DFT results

transition-state theory on optB88-vdW//r²SCAN+rVV10 (no better than guessing on published processes) gives the initial uptake of RuO4 after the inhibitor 1-hexyne (100 Pa; a full layer wherever it stays) on bare Cu(111) versus methylated amorphous SiO2 (a model of SiOCH), with 2.8 Si-CH3 and 1.4 OH per nm² (precursor at 10 Pa) (remark: r2SCAN+rVV10 missed its lab check on sticking probabilities; first steps on ideal surfaces, not a film's selectivity; one patch of a glass that a learned potential made; the limits are for a further step that takes 1 s or no time; the slab may have a lower form; this approach missed its lab check on selectivity; uptake on Cu(111) is rough; uptake on SiOCH may be too low) a lower bound on log10(r_uptake on Cu(111) / r_uptake on SiOCH) at 350 °C of 2.1 and an orders of magnitude by which uptake on Cu(111) is faster than on SiOCH at 350 °C, upper limit of 3.8.

RPBE-D3//r²SCAN+rVV10 gives SiCl₄ on the fluorinated (001) surface of monoclinic HfO₂ carrying 7.6 bridging F atoms per nm² (molecular adsorption, coverage 0.95 nm⁻²) (remark: not checked against measurements; one of several forms of this termination; the surface is metastable, as it has a lower form; at best metastable, as a reacted form is lower in r2SCAN+rVV10) an E_ads (negative for stable adsorption) of -0.40 eV.